First-principles data

(1 0 0)-oriented BaPt2As2 surface (I4/mmm, no. 139), film thickness 4.5 Å; HSE06 (remark: doubtful: it includes the strain energy of another functional's geometry); surface energy: 0.86 J/m²